{"formula": "full-Heusler MgPd2Sb", "xc": "DFT-r2SCAN", "density of states N(E) averaged over approximately EF ± 0.2 eV [states/eV per atom]": 0.299, "mean Fermi velocity ⟨vF⟩ [10⁵ m/s]": 8.622}
{"formula": "In2Al3P5", "sg": "I-4m2, No. 119", "case": "at p = 1 GPa", "xc": "WC", "computed band gap [eV]": 1.24}